Q: What does HSE06 hybrid DFT give for a neutral Ra vacancy in Ra2ZnBi2 [C2/c] (supercell size: 30 atoms, reference: pure elements) (remark: doubtful: it includes the strain energy of another functional's geometry)?
A: The defect formation energy is 3.6 eV.

Task: estimate the DFT (PBEsol) result for a neutral Ba vacancy in BaZn2Si2 [I4/mmm] (supercell size: 25 atoms, reference: pure elements).
Answer: defect formation energy 3.3 eV

Task: estimate the r2SCAN+SOC result for a neutral C vacancy (site 2 of 2) in Sc3TaNb2C6 [C2/m] (supercell size: 36 atoms, reference: pure elements) (remark: doubtful: it includes the strain energy of another functional's geometry).
Answer: defect formation energy 0.9 eV

Q: What does PET-MAD-S 1.6 (machine-learned potential) give for a neutral In interstitial in In4P3As [P3m1] (32-atom cell, from the pure elements)?
A: The defect formation energy is 2.1 eV.